Task: estimate the HSE06+SOC result for Bi₂Sn₂Se₅ (P3̄m1).
Answer: undoped Seebeck coefficient (300 K) 79 μV/K, undoped Seebeck coefficient (600 K) 110 μV/K and undoped Seebeck coefficient (900 K) 90 μV/K

Task: estimate the r2SCAN result for ordered Mg₀.₅Cd₀.₅S (R3̄m).
Answer: highest phonon frequency 369 cm-1, highest longitudinal phonon frequency at gamma 366 cm-1, mean phonon frequency 182 cm-1, Debye temperature of the mean phonon frequency 348 K, widest phonon gap 0 cm-1 and zero point energy 33.8 meV/atom